First-principles data

Within PBEsol+DMFT, rhombohedral Fe3Si2 (space group R-3m, #166) (-2.25% biaxial strain in the (0001) plane) is found to have a largest long-lived d-shell local moment in the paramagnetic state of 0.869 μB, a maximum instantaneous local moment of a d shell of 1.871 μB and a quasiparticle mass renormalization of 2.222. ZrPtPb (space group F-43m) was studied in DFT-PBEsol, where its ΔE_f equals -0.76 eV per atom. orthorhombic Mo3WS8 (space group Imm2, #44) was studied in rVV10, where its directionally averaged hole effective mass (harmonic mean) equals 0.749 m_e. Within mBEEF, anatase TiO2 (+3.38% shear strain between [001] and [100]) is found to have a conduction-band effective mass of 0.66 m_e. Measurements on unstrained TiO2 (anatase, I41/amd) find an electron mass of 1 m_e (single crystal). Within SOGGA, rhombohedral CoSc2O (space group R-3m, #166) (-3% uniaxial strain along [0001]) is found to have a V/N of 13.0 A^3/atom. Within MN12-SX, monoclinic C4H8N2O4 (space group C2/m, #12) (at 4 GPa) is found to have a calculated lowest direct bandgap of 4.713 eV. monoclinic Cd2Zn3SeSTe3 (space group Cm, #8) (Cm order with 56% unlike pairs) was studied in DFT-r2SCAN, where its configurational energy relative to the ordered Cm structure containing 67% unlike pairs equals 0.388 meV atom⁻¹. Within SevenNet-0 (machine-learned potential), BaAl2PbO6 (space group R-3) is found to have a C44 of 22.56 GPa, a Poisson's ratio (Voigt–Reuss–Hill average) of 0.296, an aggregate compressional wave velocity V_P of 5.039 km/s, a polycrystalline shear wave velocity of 2.711 km/s and a θ_D from the mean sound velocity of 362.8 K. rhombohedral V3Re3Sb2 (space group R32, #155) was studied in rSCAN, where its electronic density of states near the Fermi level (within about 0.2 eV) equals 0.710 states/eV per atom. tetragonal Mg4TaAg5 (space group P4/mmm, #123) was studied in PET-OMat-S (machine-learned potential), where its lowest optical-branch frequency at the BZ center (negative for an imaginary mode) equals 43.55 cm^-1. Within optPBE-vdW, tetragonal ScMn2P2 (space group I4/mmm, #139) is found to have a ΔE_f of -0.86 eV per atom. K2TaNbO6 (space group Cm) (+2% uniaxial strain along [001], other dimensions held) was studied in DFT-r2SCAN (remark: doubtful), where its directionally averaged hole effective mass (harmonic mean) equals 1.676 m_e. Within DFT (LDA), MnF2 (space group P4/nbm) is found to have a largest atomic spin magnetic moment of 4.861 μB. Experiment gives MnF2 (rutile, P42/mnm) an ordered moment of 5 μB (for Mn). Within MACE-MPA-0 (machine-learned potential), hexagonal InGeSb (space group P6_3mc, #186) is found to have a C44 of 16.72 GPa, a Poisson's ratio (Voigt–Reuss–Hill average) of 0.339, an aggregate compressional wave velocity V_P of 2.588 km/s, a polycrystalline shear wave velocity of 1.278 km/s and a θ_D from the mean sound velocity of 142.2 K. Within DFT-HSE06, rhombohedral Pb3CdSe2Te2 (space group R-3m, #166) (on the lattice of Pb3ZnSe2Te2) is found to have a calculated E_gap of 0.88 eV. FeIrNiGa (space group F-43m) was studied in DFT-PBEsol, where its V/N equals 12.6 A^3/atom. Within DFT-PBEsol, monoclinic HfZrAg8 (space group C2/m, #12) is found to have a V/N of 17.4 A^3/atom. Y2MnZrS6 (space group R3) (-1.6% biaxial strain in the (10-10) plane) was studied in DFT-PBEsol, where its largest atomic spin magnetic moment equals 4.132 μB, its E_strain equals 3.125 meV atom⁻¹ and its average in-plane stress (σ_xx + σ_yy)/2 (tensile > 0) equals -1.359 GPa. monoclinic Mn6S3SeTe2 (space group Cm, #8) was studied in DFT-PBEsol, where its V/N equals 24.4 A^3/atom. orthorhombic Fe4Co3Ni (space group Pmmm, #47) was studied in SCAN, where its total magnetic moment per atom equals 2.27 μB per atom. tetragonal Ga3Al2P2Sb3 (space group I-4m2, #119) was studied in DFT-HSE06, where its calculated E_gap equals 0.91 eV. Within PET-OMat-S (machine-learned potential), NaLi2WO4 (space group I-42m) is found to have a lowest optical-branch frequency at the BZ center (negative for an imaginary mode) of 174.3 cm^-1. Within r2SCAN+SOC, tetragonal YLu5Ru4Ni2 (space group I4/mmm, #139) is found to have an electronic density of states near the Fermi level (within about 0.4 eV) of 0.509 states/eV per atom. Fr2HfH6 (space group P-3m1) was studied in DFT (LDA), where its calculated E_gap equals 1.63 eV.